| crystal | space group | case | method | remark | result |
|---|---|---|---|---|---|
| Rh_4 cluster on a 1T-SnS2 monolayer | - | unreacted on the surface | rev-vdW-DF2 | the same calculation in r2SCAN+rVV10 missed its lab check; rests on an intact structure that is metastable against reacting with the surface; the flat form isn't level | energy of the heaped or upright form less the flat-lying form 1.52 eV |
| amorphous HfO2 sandwiched between two Ru(0001) electrodes | - | mean line of the regular Ru atoms inside the electrode in a stack | r2SCAN ΔSCF | one small model of the interface; the stack has a lower, rebuilt form | ΔBE (Ru 3d, Fermi-referenced solid minus vacuum-referenced RuO4 gas) -15.14 eV |
| amorphous InGaZnO4 | - | O atom (bonded to 1 In and 2 Ga; 2.77 Å from the defect) at an O vacancy (charge 0; the missing O was bonded to 3 In and 1 Ga; nearest metals In at 1.7 Å, In at 2.2 Å, Ga at 2.2 Å, In at 2.3 Å and Ga at 3.5 Å) | DFT-r2SCAN | not checked against measurements; a learned potential made the glass; it may ionize in a larger cell; with the core hole its sign may differ | O 1s binding energy shift without final-state effects, relative to the O average in the defect-free film -0.16 eV; O 1s BE shift (initial state only, same atom, defective minus pristine) 0.16 eV |
| gas-phase dissociative ionization e⁻ + CF3C≡CF → C3F3⁺ + F + 2 e⁻ | - | parent molecule: tetrafluoropropyne | PBE0-D3(BJ)//ωB97X-D3(BJ) | - | 0 K thermochemical limit for the reaction 12.86 eV |
| gaseous Fe(CO)(NO)⁻ | - | singlet, anion of: carbonyl(nitrosyl)iron | r2SCAN-D4//ωB97X-D3(BJ) | the triplet is spin-contaminated, so the true gap may differ much | electronic energy difference (triplet minus singlet) 0.17 eV |
| pristine molybdenum (110) substrate | - | S atom (bonded to H and C, and to 2 Mo of the surface) of intact adsorbed MeSH, at a coverage of 0.89/nm² | PBEsol ΔSCF on r2SCAN+rVV10 geometries | not checked against measurements; at best metastable, as a reacted form is lower | core-level S 2p3/2 binding-energy shift (relative to S bonded to H and C in gaseous MeSH, after adding the adsorbate-free surface's work function) -0.66 eV |
| pristine (110) facet of W | - | ordered monolayer of the sulfonic acid C12H26O3S (R-SO3H → RSO3* + ½ H2, R = dodecyl), packing density 3.54 molecules/nm², 1 per supercell | rev-vdW-DF2 | this kind of calculation missed its lab check; such changes were mostly too negative | change in work function after coating (Δφ) -3.10 eV |
| β-trisilicon tetranitride | P6_3/m | Ge substitutional on N (Ge_N), most stable geometry for each charge state | DFT-r2SCAN | its two charges lie on unlike sites or axes; not checked against measurements | E(+1/-1) - E_VBM 2.44 eV; pressure dependence of the (+1/-1) level above E_V, d(E_T − E_V)/dP -12 meV/GPa; rate of change with pressure of E_C − E_T for the (+1/-1) level 26 meV/GPa |
| wurtzite AlN | P63mc | O on N's site next to a vacancy of Al, charge 0, spin 1, about Cs symmetry, nucleus: O with 3 Al at 1.82 Å, part of the defect, 3.55 Å from the atom with the most spin | r2SCAN on HSE06 geometries | - | ¹⁷O NQCC 3.26 MHz; local spin population from Voronoi analysis -0.001 electrons |
| clean Si(100)-p(2×2) with buckled dimers | - | etch step (*Si)2(*SiCl)SiCl → (*Si)2SiCl2 + *Si (Cl moving from its neighbour; once the site has reacted with 1 Cl2), 1.18 nm^2 surface supercell | rev-vdW-DF2//r2SCAN+rVV10 | not checked against measurements; the product is barely a minimum | reaction energy 1.63 eV |
| W_4 cluster on α-cristobalite SiO2(101) with 4.9 single silanols per nm² | - | energetically preferred flat adsorption geometry | r2SCAN+rVV10 | may include a change of the surface itself | shortest intracluster W–W distance 2.28 Å; minimum distance to surface O atoms 2.19 Å; Q_Bader of the cluster 0.77 e; sum of the Hirshfeld spin moments of the cluster atoms 0.0 Bohr magnetons; binding energy of the cluster to the surface, relative to the free cluster in the same frozen geometry (positive if bound) 2.99 eV |
| zincblende Ge0.5Si0.5 | F-43m | Sr substitutional on Si (Sr_Si) | DFT-HSE06 | not converged with the cell's size | E(+1/0) - E_VBM 0.23 eV; E_CBM - E(+1/0) 0.86 eV |
| bixbyite In2O3 | Ia-3 | interstitial H next to interstitial O, charge 0, spin 1/2, about C1 symmetry, nucleus: O with 4 In at 2.12 to 2.26 Å and 1 O at 2.42 Å, 2.42 Å from the atom with the most spin | PBEsol on HSE06 geometries | this charge is never the stable one | ¹⁷O isotropic hyperfine coupling constant -22.5 MHz; A_dip(¹⁷O) (A∥ = A_iso + 2A_dip) -25.0 MHz; ¹⁷O NQCC -1.87 MHz; local spin population from Voronoi analysis 0.154 electrons |
| initially bare Ru(0001), after adsorbing 15.9 S per nm² | - | 0.76 nm² cell | r2SCAN+rVV10 | a rebuilt layer, which a real surface needn't reach; from a provisional projection | avg. ICOHP (Ru–Ru back bonds, intact), before modification, surface Ru binding 1 added S -1.44 eV; ICOHP_avg,after of retained Ru–Ru back bonds for surface Ru coordinated by 1 added S -1.40 eV |
| Rh2Si | Pnma | Rh interstitial (Rh_i), non-split, open-site interstitial, lowest E_f of those found | r2SCAN + dilute-defect thermodynamics with r2SCAN vibrations | not checked against measurements | log10 of the equilibrium defect site fraction (per lattice site) at 400 °C, on-stoichiometry -27.7; log10 c_eq (per lattice site) at 400 °C, Rh-rich by 0.2 at.% -25.0; log10 c_eq (per lattice site) at 400 °C, Si-rich by 0.2 at.% -32.8 |
| amorphous multicomponent oxide with In, Ga and Zn cations in a mole ratio of 5:1:6 | - | O atom (neighbours Zn at 1.96 Å (which has 4 O), In at 2.10 Å (4 O), In at 2.16 Å (6 O), Ga at 2.19 Å (5 O); 3.34 Å from the defect) at an O vacancy (charge +1; the missing O was bonded to 1 In and 3 Zn; nearest metals Zn at 1.8 Å, In at 2.0 Å, Zn at 2.5 Å, Zn at 2.8 Å and Zn at 3.7 Å) | HSE06 on r2SCAN geometries | not checked against measurements; a learned potential made the glass; it may ionize in a larger cell; this form is never the stable one in HSE06 | ¹⁷O Fermi contact term -60.0 MHz; smallest-magnitude principal value of the ¹⁷O hyperfine tensor -39.0 MHz; ¹⁷O HFC tensor principal value of intermediate magnitude -40.0 MHz; ¹⁷O hyperfine tensor eigenvalue of greatest magnitude -101 MHz |
| rutile TiO2 with 1 Ga for Ti and 1 V for Ti in 8 formula units | - | lowest arrangement found, stress-free, space group P1, the ideal rutile cell's axes a ≤ b, single domain at 0 K and fixed strain | DFT-PBEsol | the same calculation in r2SCAN+rVV10 missed its lab check; the cell is polar, so this may be a frozen ferroelectric's response; undoped rutile TiO2 comes out much too soft | lowest principal static dielectric constant 52.1; median eigenvalue of the static permittivity tensor ε_s 62.3; largest principal static dielectric constant 81.8 |
| Cd-doped tetragonal (P42/nmc) ZrO2 with Cd on 6.25% of cation sites and compensating vacancies on 3.12% of O sites | - | relaxed lattice parameters and positions (zero stress), one Zr30Cd2O62 SQS, no configurational averaging | r2SCAN+rVV10 | this method missed its lab check | ⟨ε^S⟩, static relative permittivity 45.3; minimum principal value of the static relative permittivity tensor at fixed strain 22.1; median principal value of the static relative permittivity tensor, constant strain 49.7; maximum principal value of the clamped static dielectric tensor (constant strain) 64.0 |
| amorphous ternary oxide containing indium and zinc in a mole ratio of 1 to 3 | - | In atom (bonded to 6 O; 3.66 Å from the defect) at an O vacancy (charge 0; the missing O was bonded to 1 In and 3 Zn; nearest metals Zn at 1.7 Å, Zn at 1.8 Å, In at 2.0 Å, Zn at 2.4 Å and In at 3.3 Å) | HSE06 on r2SCAN geometries | such values missed their lab check, which had only other elements; a learned potential made the glass | ¹¹⁵In nuclear quadrupole coupling constant (C_Q) 55 MHz |
| complex of one oxygen vacancy and 2 fluorine atoms near the a-Al2O3/a-InGaZn4O7 interface | - | d_int = 2.2 Å (in a-InGaZn4O7, from interface #1) | DFT-r2SCAN | one site in one model; not checked against measurements | E_B (bound if positive) relative to 2 separate interstitial F atoms at 7.0 Å in a-InGaZn4O7, for E_F = E_CBM(a-InGaZn4O7) 1.03 eV |
| aqueous cleavage of the Si-O bond of Si(CH=CH2)(OH)2-OSiH3 (a cluster model of a low-k film or a silane's monolayer) by water | - | model with 3 extra explicit waters, reacting associatively in pure water | ωB97M-V/SMD//B3LYP-D4 | this method missed its lab check; in ωB97M-V/SMD it lies below a neighboring minimum, so is no barrier from that side | free energy of TS1 with respect to the isolated reactants at 25 °C (Si–O formation with 2 H transfers) 95.7 kJ/mol; ΔG‡ of the second TS (Si–O scission with H transfer, 25 °C) measured from the separated reactants 93.7 kJ/mol |
| Ti(0001)-supported Sn4 cluster | - | lowest-energy structure found, unreacted with the surface | DFT-PBEsol | the same calculation in r2SCAN+rVV10 missed its lab check; the program warned about an electronic state; the slab's magnetism may be an artefact | energy gain per atom on clustering of isolated adatoms (positive if clustering is favorable) 0.14 eV; detachment energy of one atom to an isolated adatom 0.14 eV; E_b/n relative to isolated gas-phase atoms (positive = bound) 4.70 eV; E_frag (2 + 2 atoms, fragments adsorbed) 0.23 eV |
| a-Ta2O5 (4.7 OH/nm²) | - | reaction C4H12NSi* + H2 → C4H13NSi + H* at a full inhibitor layer of bis(dimethylamino)dimethylsilane (bound by SiMe2(NMe2)2 + H* → SiC4H12N* + C2H7N; 3.1 per nm²), surface cell area 1.27 nm², p = 10 Pa | transition-state theory on rev-vdW-DF2//r2SCAN+rVV10 | r2SCAN+rVV10 missed its lab check on layers' densities and losses; from a constrained structure, not a true saddle; one patch of a glass that a learned potential made; the loss may only thin the layer; the slab has a lower form; with estimated vibrations | log10 of net reaction events per site per second at 150 °C, disregarding competing reactions -26.0; log10 of net reaction events per site per second at 250 °C, disregarding competing reactions -20.3; log10 of net reaction events per site per second at 350 °C, disregarding competing reactions -16.4; log10 of net reaction events per site per second at 450 °C, disregarding competing reactions -13.5 |
| a-HfO2 (6.7 OH/nm²) | - | reaction O-H* + MoCl5 → O-MoCl4* + HCl at a full inhibitor layer of (dimethylamino)trimethylsilane (bound by SiMe3(NMe2) + H* → SiC3H9* + C2H7N; 2.5 per nm²), less one molecule per cell,, surface cell area 1.19 nm², p = 10 Pa | transition-state theory on rev-vdW-DF2//r2SCAN+rVV10 | not checked against measurements; from a constrained structure, not a true saddle; one patch of a glass that a learned potential made; the true top may be higher; with estimated vibrations | Arrhenius activation energy referenced to the adsorbed state at 400 °C 1.80 eV; log10 of the rate constant from the adsorbed state in s⁻¹ at 400 °C -0.3; log10 γ (γ = reaction probability per collision) at 400 °C -6.2 |
| gaseous TeH(NMe2) | - | name: (dimethylamido)hydridotellurium | ωB97M-V//ωB97X-D3(BJ) | not checked against measurements | ionisation energy (vertical) 8.37 eV; adiabatic IP 7.53 eV; adiabatic EA (anion relaxes to weakly associated fragments) 0.67 eV; vertical detachment energy (VDE) of the anion as a loosely bound fragment complex 2.29 eV |
| amorphous multicomponent oxide with In, Ga and Zn cations in a mole ratio of 2:1:3 | - | O atom (bonded to 2 In and 2 Zn at 2.06 to 2.37 Å), no defects, quench #2 | HSE06 on r2SCAN geometries | such values missed their lab check; a learned potential made the glass | nuclear quadrupole coupling constant C_Q of ¹⁷O 2.89 MHz |
| gas-phase dissociative ionization e⁻ + GaH2(OMe) → GaH2 + OCH3⁺ (rearranged) + 2 e⁻ | - | - | B2GP-PLYP-D3(BJ)//ωB97X-D3(BJ) | not checked against measurements | 0 K thermochemical limit for the reaction 11.25 eV |
| tetragonal (P42/nmc) HfO2 with Nd on 6.25% of the cation sites and compensating vacancies on 1.56% of the O sites | - | clamped to the polar phase's (001) plane at -2% biaxial strain, in its own lowest orientation, one quasi-random Hf30Nd2O63 cell | DFT-r2SCAN | the same calculation in r2SCAN+rVV10 missed its lab check; the tetragonal cell is distorted, and is tetragonal only on average | ⟨ε^S⟩, static relative permittivity 35.5; zero-frequency out-of-plane permittivity, strain-clamped, with in-plane fourfold axis 39.0; minimum principal value of the static relative permittivity tensor at fixed strain 23.0; median principal value of the static relative permittivity tensor, constant strain 37.4; maximum principal value of the clamped static dielectric tensor (constant strain) 46.0 |
| Cu self-diffusion along the coincidence interface of Cu(111) with N-terminated TiN(111) | - | matched at 4:3 surface cells, rotated by 30°, TiN strained by -2.4% and -2.4% | DFT-r2SCAN | this method missed its lab check; an idealized interface; may depend on the cell's width | Q = E_f + E_m along [-101] (E_f = 0 if no defect must form) 0.77 eV; Q = E_f + E_m along [1-21] (E_f = 0 if no defect must form) 0.77 eV; activation energy in the easiest direction minus the bulk value -1.19 eV |
| low-k organosilicate glass (SiCOH) with a 1:1 CH3:Si ratio (Si22C22O33H66 supercell) | - | reaction Si-CH3 + HF → Si-F + CH4 of one molecule with one Si-CH3 bond, 1.85 Å bond selected for a low-energy activated complex, first shell of 2 O and 2 C for the attacked Si, 3 H and 1 Si for the leaving C, Si–C–neighbor angles 111°, 111°, 113° | r2SCAN+rVV10 | barely checked against measurements; the glass is a bond-switching model; probably about 0.2 eV too low, to judge by coupled cluster on molecules | barrier height ΔE‡ relative to the infinitely separated molecule and glass 1.24 eV; ΔE‡ relative to the molecule's lowest minimum beside the bond 1.75 eV |
| CH3C(CH2)OH on CsCl-structured RuSi(110), mixed Ru/Si termination | - | - | RPBE//rev-vdW-DF2 | the same calculation in rev-vdW-DF2 missed its lab check | adsorption energy ΔE_ads (exothermic negative) 0.00 eV; reaction energy to form it from the gases CH4, H2O and H2 3.72 eV |
| gaseous Ir(Me-amd)(CO)⁺ | - | doublet, cation of: carbonyl(N,N'-dimethylacetamidinato)iridium | ωB97X-D3(BJ) | - | Hirshfeld charge of the iridium atom 0.34 e; Hirshfeld charge on the N,N'-dimethylacetamidinato ligand 0.54 e; Hirshfeld charge of the carbonyl ligand 0.12 e; Hirshfeld spin density on Ir 0.63; Hirshfeld spin population on the N,N'-dimethylacetamidinato ligand 0.39; Hirshfeld spin population on the carbonyl ligand -0.01 |